1. monoclinic IrNiSe4 [#12], Te_{Se} center (next to 2 Ir and 1 Ni), 1 in 24: r2SCAN+rVV10 density of states N(E) averaged over approximately EF ± 0.4 eV 0.409 states/eV per atom
2. PtCu3 [Pm-3m]: r2SCAN+rVV10 (remark: doubtful: the average over energy may be far from the value at the Fermi level itself, and can even change the other way) density of states N(E) averaged over approximately EF ± 0.4 eV 0.467 states/eV per atom
3. rhombohedral Ca4Pt2Pd [#166]: LDA density of states N(E) averaged over approximately EF ± 0.4 eV 0.326 states/eV per atom
4. orthorhombic NbMoN2 [#51], Vac_{Mo}⁰ center, 32-atom cell: HSE06 density of states N(E) averaged over approximately EF ± 0.4 eV 0.302 states/eV per atom